Computed values

| Formula | Space group | Case | Method | Theoretical Eg [eV] |
|---|---|---|---|---|
| Bi2SnHg (110) surface | Fm-3m | 5.4 Å thick film | PBEsol | 0.00 |
| Ag5Se (10-10) surface | P-62m | 17.5 Å thick film | HSE06 | 0.00 |
| AlRh2Ta | - | film, in (110) orientation,, approximately 10 Å thick, with In on the outermost Al sites | HSE06 | 0.00 |
| ordered Hf0.8Zr0.2S2 | C2/m | isolated sheet, thickness 1 layer | HSE06+D3 | 2.05 |
| Mo3Ti2S10 | Cm | - | rev-vdW-DF2 | 0.00 |
| rutile MoO2 (110) surface | P42/mnm | 13.1 Å thick film | HSE06 | 0.00 |
| ordered Hf1.5Ti0.5IrAl8 | I4mm | - | r2SCAN | 0.00 |
| BaRhPtIn2 | P4/nmm | (100) surface, 4.6 Å film | PBEsol+DMFT | 0.00 |
| AlAgYLa (110) surface | F-43m | 10.4 Å thick film | HSE06 | 0.00 |
| GaNi4Fe2Mn | Amm2 | - | r2SCAN | 0.00 |
| AuSrP (100) surface | I-4m2 | 8.6 Å thick film | r2SCAN | 0.00 |
| CuCsF3 (100) surface | I4/mcm | 9.7 Å thick film | r2SCAN+SOC | 0.00 |
| Fe3MnHf2 | R-3m | - | HSE06 | 0.00 |
| ordered Cd0.25Zn0.75Se0.5Te0.5 (11-20) surface | P3m1 | 8.4 Å thick film | HISS | 2.87 |
| W4Mo4Cr | Fmmm | (110) surface, 8.0 Å film | HSE06 | 0.00 |
| Ga5Mn2Ti (100) surface | I4/mmm | 3.8 Å thick film | r2SCAN | 0.00 |